Calculated properties

Task: estimate the DFT (r2SCAN) result for BPt (R-3m).
Answer: resistivity times mean free path along worst axis 39.8 ×10⁻¹⁶ Ω m²